Crystal	Case	Theory	Remark	E_seg,min (bulk interstitial reference in Al3Sc, negative = bound) [eV]
interstitial H at the Σ11 (113)[1-10] symmetric tilt grain boundary in L12 Al3Sc	one solute atom per 1.11 nm²	PBEsol	not checked against measurements	-0.67
interstitial C at the coincidence interface of Al3Sc(111) with Ta-terminated WC-type TaN(0001)	1 solute per 0.87 nm², 1:4 surface unit cell match, twist angle 0°, TaN strain -1.6% and -1.6%	PBEsol	not checked against measurements; an idealized interface, with no sites tried inside the TaN	-0.72
interstitial H at the coincidence interface of Al3Sc(111) with Si-terminated 3C-SiC(111)	1 solute per 1.16 nm², 4:13 surface unit cell match, twist angle 13.9°, SiC strain 4.1% and 4.1%	r2SCAN	not checked against measurements; an idealized interface, with no sites tried inside the SiC	-0.96
interstitial F at the metastable form of the coincidence interface of Al3Sc(111) with N-terminated wurtzite AlN(000-1)	1 solute per 1.16 nm², 4:13 surface unit cell match, twist angle 13.9°, AlN strain 3.2% and 3.2%	PBEsol	not checked against measurements; an idealized interface, with no sites tried inside the AlN; the clean interface may be only metastable	-2.42